DFT results

* tetragonal potassium titanium oxide (KTiO2) (I-4): r2SCAN+U volume 16.3 Å³/atom
* KBr2F (P4/mmm): DD-r2SCANH with spin-orbit coupling excess of the least direct gap over the band gap by DD-r2SCANH 0.00 eV
* rhombohedral silver vanadium fluoride (AgVF6) (R-3): r2SCAN+rVV10 density 4.79 g/cm³, energy above competing phases 9 meV/atom, cohesive energy 4.24 eV/atom
* rhombohedral potassium gadolinium oxide (KGdO2) (R-3m): DFT-r2SCAN energy to give off solid K2O 1.23 eV per formula unit